First-principles data

[rSCAN] Mo-Co compound MoCo (#166) (remark: not the ground state): mean density of states in a window of roughly ±0.2 eV centred on EF = 0.835 states/eV per atom, ⟨vF⟩ = 5.058 10⁵ m/s, spin polarisation near the Fermi level = -3.96 %, largest single-site spin moment (m_max) = 1.680 Bohr magnetons
[HSE03] AuGe4BiSb4 (#3), at 3 GPa: mean density of states in a window of roughly ±0.2 eV centred on EF = 0.397 states/eV per atom
[GGA-PBEsol] manganese mercury carbide Mn2HgC (#166): mean density of states in a window of roughly ±0.2 eV centred on EF = 0.381 states/eV per atom, ⟨vF⟩ = 3.102 10⁵ m/s, spin polarisation near the Fermi level = -20.33 %, largest single-site spin moment (m_max) = 2.187 Bohr magnetons
[r²SCAN] manganese zinc tin nitride Mn6ZnSnN2 (#123): mean density of states in a window of roughly ±0.2 eV centred on EF = 0.480 states/eV per atom, spin polarisation near the Fermi level = -47.10 %, largest single-site spin moment (m_max) = 3.504 Bohr magnetons
[TPSS] SnPtS3Te (#156): mean density of states in a window of roughly ±0.2 eV centred on EF = 0.244 states/eV per atom
[vdW-DF-cx] NiCu3Al (I4mm): mean density of states in a window of roughly ±0.2 eV centred on EF = 0.436 states/eV per atom
[LDA] Ru2As3N (#6): mean density of states in a window of roughly ±0.2 eV centred on EF = 0.166 states/eV per atom
[GGA-PBEsol] Nb-W-Al compound Nb2WAl (#123): mean density of states in a window of roughly ±0.2 eV centred on EF = 0.737 states/eV per atom, ⟨vF⟩ = 3.282 10⁵ m/s, arithmetic mean of the Voigt and Reuss shear moduli = 77.35 GPa, Hill Young's modulus EH = 204.6 GPa, C11 = 271.8 GPa, C12 = 165.5 GPa